Simulation summary

With r²SCAN+rVV10, we obtain for a polar o-phase (Pca21) Hf0.5Zr0.5O2 (110) film with 8 layers of metal ions and vacuum on both sides (c-axis polarization, alternating hafnium and zirconium planes, HCl uptake of 3 per 37 Å² per side) (remark: not checked against measurements; sensitive to the arrangement of H) a magnitude of the vacuum-level step across the film of 0.01 eV and an ionisation energy change ΔIE from the bare film (bulk band-edge reference, two-face average) of 2.52 eV. With GGA-PBEsol, we obtain for TiO2 in the rutile structure ((110) film strained 50% of the way to the lattice of RhO2, space group Cmm2) (remark: not checked against measurements) a lowest non-acoustic phonon frequency at the gamma point (24-atom cell, LO-TO splitting omitted) of 30 cm-1 and a maximum zone-center optical frequency ω_max for the 24-atom cell excluding LO-TO splitting of 807 cm-1. With r²SCAN with semicore states, we obtain for an O atom (bonded to 2 In and 1 Ga at 1.89 to 2.20 Å) in amorphous In-Ga-Zn-O (In:Ga:Zn = 1:4:1) (sample 2, generated by quenching, no defect introduced) (remark: such values missed their lab check; a learned potential made the glass) a C_Q(¹⁷O) of 5.21 MHz. With HSE06 on r²SCAN+rVV10 geometries, we obtain for h-BN-like bulk AlN (layers kept flat) with 50 cat.% Sc overall and alternating Sc-containing and Sc-free basal planes (Al24Sc24N48 periodic cell, no epitaxial constraint, relaxed lattice) (remark: not checked against measurements) a relative energy with respect to the wurtzite phase of 60.8 meV per formula unit.